- Li2O2 (dilithium peroxide) (P-6m2): HSE formation energy from the elements -1.40 eV/atom; vs measured: Li2O2 (P63/mmc): formation enthalpy = -634.3 kJ/mol (298.15 K)